Crystal & Case & Theory & Remark & Bare-substrate work function [eV] \\
\hline
bare Al(111) & ordered monolayer of the amine C18H39N (R-NH2 → RNH2*, R = octadecyl), 4.84 molecules per nm², 1 per cell & optB88-vdW on rev-vdW-DF2 geometries & not checked against measurements; noisy by about 0.05 eV & 4.26 \\